## c-In<sub>2</sub>O<sub>3</sub>, molybdenum in an interstitial position (Mo<sub>i</sub>)
DFT (r2SCAN) results
remark: the spin is unsure; a lower state may be missing; this charge state isn't settled
local magnetic moment on the Mo atom in charge state +5, within its PAW sphere: 0.71 μB
local magnetic moment on the Mo atom in charge state +4, within its PAW sphere: 1.57 μB
local magnetic moment on the Mo atom in charge state +3, within its PAW sphere: 2.37 μB